With HSE06, we obtain for VW$_{2}$NbC$_{4}$ (Cmmm, orthorhombic) a formation energy per atom of -0.18 eV/atom.

Calculations on SrAlInSnO$_{6}$ (R3, rhombohedral) with RPA@r2SCAN yield a formation energy per atom of -2.49 eV/atom.

Calculations on Ba$_{2}$MgS$_{3}$ (P$\bar{3}$m1, trigonal) with mBEEF yield a formation energy per atom of -2.00 eV/atom.

With r²SCAN, we obtain for Sr$_{2}$AlO$_{4}$ (I4/mmm, tetragonal) a formation energy per atom of -2.90 eV/atom.

With LDA, we obtain for ordered CdSiP$_{0.5}$Sb$_{0.5}$As (C2, monoclinic) (remark: doubtful: it includes the strain energy of another functional's geometry) a formation energy per atom of -0.05 eV/atom.

With WC, we obtain for In4PAsSb2 (P-4m2) a formation energy per atom of -0.10 eV/atom.

Calculations on CdHg4Se2Te3 (I-4m2) with N12 yield a formation energy per atom of -0.19 eV/atom.

With LDA, we obtain for MgGeZn$_{2}$O$_{4}$ (Pmm2, orthorhombic) (remark: doubtful: it includes the strain energy of another functional's geometry) a formation energy per atom of -1.78 eV/atom.

Calculations on Li$_{2}$ZnIn$_{2}$Se$_{4}$S (Cm, monoclinic) with PET-OMat-S+D3(BJ) (machine-learned potential) yield a formation energy per atom of -0.85 eV/atom.

Calculations on MgIn2ZrN4 (I-42m) with TM yield a formation energy per atom of -0.61 eV/atom.

Calculations on Sn$_{2}$Si$_{5}$C (Cmm2, orthorhombic) with WC (remark: doubtful: it includes the strain energy of another functional's geometry) yield a formation energy per atom of 0.34 eV/atom.

Calculations on Cu2ZnSiSeSTe2 (Cm) with LDA (remark: doubtful: it includes the strain energy of another functional's geometry) yield a formation energy per atom of -0.28 eV/atom.

Calculations on NaRa2O6Cl (Fm-3m) with PBEsol yield a formation energy per atom of -1.28 eV/atom.

With PBEsol, we obtain for ordered SrMgSi$_{0.5}$Ge$_{0.5}$ (P4mm, tetragonal) a formation energy per atom of -0.50 eV/atom.

With HSE06, we obtain for A15 Nb$_{3}$Rh a formation energy per atom of -0.40 eV/atom.

With r²SCAN, we obtain for Ta$_{2}$W$_{3}$Nb$_{2}$ (R$\bar{3}$m, rhombohedral) a formation energy per atom of -0.04 eV/atom.

With MS0, we obtain for TiWAl (I4mm, tetragonal) a formation energy per atom of -0.13 eV/atom.

With LDA, we obtain for TiCu2Ir (Fm-3m) a formation energy per atom of -0.15 eV/atom.

Calculations on Sr2YAgSe4 (P2/m) with MS0 yield a formation energy per atom of -1.69 eV/atom.

Calculations on La$_{3}$YAg$_{4}$Te$_{8}$ (P1, triclinic) with HSE06 yield a formation energy per atom of -1.18 eV/atom.

With BLYP, we obtain for LaSc$_{3}$N$_{4}$ (P4/mmm, tetragonal) (remark: doubtful: it includes the strain energy of another functional's geometry) a formation energy per atom of -1.80 eV/atom.

With PET-OMat-S (machine-learned potential), we obtain for WPt8 (I4/mmm) a formation energy per atom of -0.22 eV/atom.

Calculations on BaSrCa$_{2}$Zn (P4/mmm, tetragonal) with PBEsol+D3(BJ) yield a formation energy per atom of 0.03 eV/atom.

Calculations on VSi$_{3}$C$_{4}$ (Cm, monoclinic) with optB88-vdW (remark: doubtful: it includes the strain energy of another functional's geometry) yield a formation energy per atom of -0.06 eV/atom.

With RPA@r2SCAN, we obtain for Ti$_{4}$InN$_{2}$S (P$\bar{6}$m2, hexagonal) a formation energy per atom of -1.39 eV/atom.

Calculations on ordered Hf$_{0.5}$Zr$_{0.5}$As$_{0.5}$P$_{0.5}$ (R3m, rhombohedral) with HSE06 (remark: doubtful: it includes the strain energy of another functional's geometry) yield a formation energy per atom of -1.41 eV/atom.

With PBEsol, we obtain for ordered In$_{0.8}$Ga$_{0.2}$As (R3m, rhombohedral) a formation energy per atom of -0.20 eV/atom.

Calculations on Zr$_{4}$PtCu (I422, tetragonal) with PET-OMAD-S (machine-learned potential) yield a formation energy per atom of -0.46 eV/atom.

Calculations on CdIr2Ge2 (I4/mmm) with HSE06 yield a formation energy per atom of -0.22 eV/atom.

Calculations on TiSi4C5 (R3m) with r²SCAN yield a formation energy per atom of -0.30 eV/atom.

Calculations on Lu2TeS (R3m) with PET-MAD-S 1.6 (machine-learned potential) yield a formation energy per atom of -1.74 eV/atom.

With HSE06, we obtain for Nb2TiMo (F-43m) (remark: doubtful: it includes the strain energy of another functional's geometry) a formation energy per atom of 0.03 eV/atom.